Calculated properties

r²SCAN+U predicts that a randomly substituted solid solution of V₀.₅Cr₁.₅O₃ [R3̄c] has a mean nearest neighbour distances (V–O) of 2.02 Å and a mean nearest neighbour distances (Cr–O) of 2.00 Å.
r²SCAN gives interstitial K (Kᵢ) in α-quartz SiO₂ (remark: the host may rearrange around K_i(-1)) a transition level above valence band (+1/-1) of 5.71 eV.